Calculated properties

formula; symmetry; system; theory; mean atomic volume [Å3/atom]
Cr2Ta2C3; C2/m; under biaxial strain of +3% in the (010) plane; r2SCAN+rVV10; 11.2